Q: What does r²SCAN give for Be2PtS3 [P42/mmc]?
A: The electronic part of the relative permittivity at the r²SCAN level is 7.11.